{"formula": "ScZrRh2SbTe", "sg": "P-4m2", "xc": "HSE06 hybrid DFT", "computed band gap [eV]": 1.29}
{"formula": "Y2(CN2)3", "sg": "C2/m", "xc": "HSE06 hybrid DFT", "computed band gap [eV]": 3.61}